First-principles data

| crystal | system | functional | remark | impurity-induced excess boundary resistance (resistance × area) [fΩ m²] | Sharvin-corrected specific resistance [fΩ m²] | average reflection probability R for electrons incident from the (3 -4 0) grain [%] | average reflection probability R for electrons incident from the (2 -11 10) grain [%] | G/A (Landauer) [×10¹⁵ S/m²] |
|---|---|---|---|---|---|---|---|---|
| interstitial O at the asymmetric 52.2° grain boundary (3 -4 0)/(2 -11 10) (Σ75) in bcc Mo | site ranked 135 of 142 from the most stable by a learned potential, 0.67 solute atoms per nm² | r2SCAN + Landauer transport | this method missed its lab check on pure metals' clean boundaries | 0.045 | 0.990 | 54.2 | 53.5 | 0.5439 |